First-principles data

a-InGaZnO (In:Ga:Zn = 1:1:4), O atom (bonded to 1 In, 1 Ga and 1 Zn; 3.72 Å from the defect) at an O vacancy with one H 3.4 Å away (charge -1; as H on metal; the missing O was bonded to 1 Ga and 2 Zn; the metals nearest to the vacant site are Zn at 1.6 Å, Zn at 1.7 Å, Zn at 2.1 Å, Zn at 2.2 Å and Zn at 3.3 Å) by LAK on r²SCAN geometries (remark: such values missed their lab check; a learned potential made the glass; it may ionize in a larger cell; metals trap two of the electrons, and in HSE06 such forms are almost never as stable as charge +1; includes a lasting rearrangement of the glass) -> C_Q (e²qQ/h) of ¹⁷O 4.49 MHz
the reaction 3 Al(CH3CH(CH2)CH3)3(g) + 2 NiCp(NO)(g) → Ni2Al3(s) + 2 CpH(g) + 9 CH3C(CH2)CH3(g) + 7/2 H2(g) + 2 NO(g) by ωB97M(2) with measured sublimation enthalpies and rev-vdW-DF2's formation energy of the solid (remark: the same calculation in ωB97M-V missed its lab check) -> ΔH(298 K) of reaction 5.59 eV
NiCl2(10-14) slab with one more NiCl2 unit, reaction Ni* + 2 Cl* + 2 PEt3(g) → NiCl2(PEt3)2(g) at the added Ni atom (originally bonded to 4 Cl), 1.44 nm² cell by HSE06-D3(BJ)//r²SCAN+rVV10 (remark: not checked against measurements; another spin state is close in energy) -> overall ΔE per removed atom -1.73 eV
the reaction Rh(hfac)(CO)2* → Rh(CO)2* + hfac* on Rh(111) precovered with 10.2 Si per nm², 1.57 nm² cell, hfac: hexafluoroacetylacetonate by r²SCAN+rVV10//rev-vdW-DF2 (remark: the same calculation in rev-vdW-DF2 missed its lab check on clean surfaces' barriers; the slab's lower magnetic state isn't used; it binds differently on the clean surface) -> TS energy shift, covered minus clean surface, gas-referenced -0.19 eV